Calculated properties

Compound; Symmetry; Method; Bulk modulus [GPa]
Pt2TiS2Se4; C2/m; HSE06+D3(BJ); 53
AlRhCa; P-62m; PET-MAD-S 1.6 (machine-learned potential); 86
NaPd2H; Fd-3m; MACE-MPA-0 (machine-learned potential); 68
TaPdNi2Ge2; P4mm; DFT-PBEsol; 193
AlRhF6; R-3; PET-OMat-S (machine-learned potential); 46
AlMn5; P4/mmm; DFT-PBEsol; 220
Sn5SiAs6; Cm; rVV10; 33
ordered Rb0.5K0.5AuSe0.5S0.5; Amm2; PET-MAD-S 1.6 (machine-learned potential); 16
SrMnCoP2; I-4m2; PET-OMat-S (machine-learned potential); 74
LiMgPtBi; F-43m; DFT-HSE06; 83
ordered MgSi0.5Ge0.5As2; I-4; DFT-PBEsol; 59
WSrS4; I41/a; PBE0+SOC; 33
K2MgZnAu2Se4; C222; PET-OMat-S+D3(BJ) (machine-learned potential); 25
TiAg2Fr2Te4; C222; PET-MAD-S 1.6+D3(BJ) (machine-learned potential); 22
Hg2ZnSSe2; Cmc21; DFT-PBEsol; 59
Y3FeNi2; P4/mmm; MACE-MPA-0 (machine-learned potential); 68
LiNaTe; P-62m; MACE-MPA-0 (machine-learned potential); 25
Pb3Zn2Te5; C2/m; DFT-PBEsol; 44
GeGaSbSe; P3m1; SevenNet-0+D3(BJ) (machine-learned potential); 46
GaRu2Hf; P4/mmm; DFT-PBEsol; 219
CuSbSn; F-43m; DFT-PBEsol; 75
InGaAl4N5As; Cm; DFT-PBEsol; 147
HgCd3BeTe5; P1; PET-OMat-S (machine-learned potential); 38
ScInAl2N4; P2/m; DFT-PBEsol; 223